Calculated properties

OFR2 gives a neutral Zr vacancy (next to 3 Ni, 6 Si and 5 Zr) in Zr4NiSi4 (space group C2/m) (27-atom cell, from the pure elements) (remark: doubtful: it includes the strain energy of another functional's geometry) a defect formation energy of 3.91 eV.
r²SCAN predicts that La2ScAg (space group #99) has a lattice constant a of 3.591 Å, a lattice constant c of 8.906 Å, a density of 6.226 g/cm³, a mean distance to the nearest neighbour of 3.178 Å and a shortest distance between two atoms of 2.898 Å.